r2SCAN run on SrLaPt2In4 [Amm2, orthorhombic] finished: average Bader charge of Sr = 1.36 e, average Bader charge of La = 1.50 e, average Bader charge of Pt = -1.55 e, average Bader charge of In = 0.06 e
r2SCAN run on MnNb4C2S4 [P2/m, monoclinic] finished: average Bader charge of Mn = 1.27 e, average Bader charge of Nb = 1.71 e, average Bader charge of C = -1.90 e, average Bader charge of S = -1.08 e
r²SCAN+rVV10 run on CaIr4Bi12 [Im-3, cubic] finished: average Bader charge of Ca = 1.39 e, average Bader charge of Ir = -0.84 e, average Bader charge of Bi = 0.16 e
r2SCAN run on Zr6ZnC4 [Cmcm] finished: average Bader charge of Zr = 1.69 e, average Bader charge of Zn = -1.67 e, average Bader charge of C = -2.12 e